First-principles data

1. CaCuIn2 (Cmcm), (010) surface, 10.6 Å film: hybrid DFT (HSE06) (remark: doubtful: it includes the strain energy of another functional's geometry) surface energy 0.6 J m⁻²
2. CuHgF5 (P-1), neutral antisite mercury on the copper sublattice, 28-atom simulation cell: HISS net spin magnetic moment per cell 1 μB, maximum site-projected spin moment 1.336 μB
3. InAlTe3 (010) (Cc), thickness t = 19.3 Å: TASK calculated band gap E_g 1.5 eV
4. HgZn5Te6 (P-4m2): DFT (r2SCAN) lattice constant a 4.368 Å, unit cell dimension c 18.64 Å
5. Li2SnO3 (Cmc2_1): r2SCAN+rVV10 calculated band gap E_g 2.7 eV
6. ZrMoO4 (Cmmm): DFT-PBEsol softest optical mode frequency at q = 0 (negative if unstable) 121.5 cm-1
7. SrMg5 (P6/mmm), neutral Mg-on-Sr antisite, 72-atom cell: hybrid DFT (HSE06) density of states N(E) averaged over approximately E_F ± 0.4 eV 0.487 states/eV per atom
8. Po6Bi2As4Se3 (C2/m): rev-vdW-DF2 V/N 30 Å^3/atom
9. Zr3AlC2 MAX phase, scandium atom occupying a zirconium lattice site (3-fold site), doped with 4.17% scandium: DFT (r2SCAN) lattice constant a 3.334 Å, unit cell dimension c 19.95 Å, avg. dopant–NN distance (3 neighbors) 2.289 Å, change in average atomic volume 0.011 %
10. RbTlIn2I2Cl2 (P2/m): hybrid DFT (HSE06) elastic-constant Debye temperature T_D 111.4 K
11. K3TiTa2O9 (P-3m1), neutral antisite titanium on the tantalum sublattice, 30-atom simulation cell: DFT (r2SCAN) density of states N(E) averaged over approximately E_F ± 0.4 eV 0.442 states/eV per atom
12. HfTaS2Se2 (Cm), two-dimensional crystal, 1 layer thick: rVV10 formation enthalpy -1.1 eV/atom
13. TaPd8 (100) (I4/mmm), thickness t = 16.5 Å: hybrid DFT (HSE06) calculated band gap E_g 0.0 eV
14. Y5PtTe4 (110) (I4/mmm), thickness t = 8.9 Å: DFT (r2SCAN) work function Φ 3.1 eV
15. Ir3Ni7 (110) (C2/m), thickness t = 10.4 Å: r2SCAN+rVV10 (remark: doubtful: it includes the strain energy of another functional's geometry) surface energy 3.1 J m⁻²
16. Nb8Sn (I4/mmm): PET-OMat-S (machine-learned potential) single-crystal elastic constant C44 33.40 GPa, VRH Poisson's ratio 0.409, v_L (polycrystal) 4.808 km/s, polycrystalline transverse sound velocity 1.887 km/s, elastic-constant Debye temperature T_D 239.8 K
17. Lu2ScAlO6 (R3), neutral Lu vacancy (site 1 of 2), 40-atom cell: DFT (r2SCAN) net spin magnetic moment per cell 3 μB, maximum site-projected spin moment 0.344 μB
18. ScFe4P2 (P4_2/mnm), platinum atom occupying an iron lattice site, 1 of 16 replaced: DFT (r2SCAN) density of states N(E) averaged over approximately E_F ± 0.4 eV 0.542 states/eV per atom, spin polarisation near the Fermi level -33.47 %, net spin magnetic moment per cell 37.48 μB, maximum site-projected spin moment 2.753 μB
19. Ba5P4 (Cmce), lanthanum atom occupying a barium lattice site (14-fold site), 1 of 20 replaced: TASK calculated largest spacing between adjacent energy levels near the Fermi level 0.871 eV, calculated energy gap between occupied and unoccupied states 0.665 eV
20. SrNi4O8 (R-3m), silicon atom occupying a nickel lattice site (site 1 of 2), 1 of 8 replaced: DFT-PBEsol energy of substitution -6.0 eV
21. ZnIn2Se4 (P-42m), neutral antisite zinc on the indium sublattice, 28-atom host supercell, chemical potentials taken from the elemental phases: DFT (LDA) (remark: doubtful: it includes the strain energy of another functional's geometry) energy of formation 1.1 eV
22. Sr2SnO4 (P4_2/ncm), gallium atom occupying a tin lattice site, 1 of 4 replaced: TM net spin magnetic moment per cell 1 μB, maximum site-projected spin moment 0.183 μB
23. SrMgGaGe2 (100) (I-4m2), thickness t = 8.6 Å: hybrid DFT (HSE06) work function Φ 3.5 eV
24. Sr2LuNbO6 (P2_1/c), neutral vacancy on the strontium sublattice, 40-atom host supercell, chemical potentials taken from the elemental phases: MS0 (remark: doubtful: it includes the strain energy of another functional's geometry) energy of formation 8.8 eV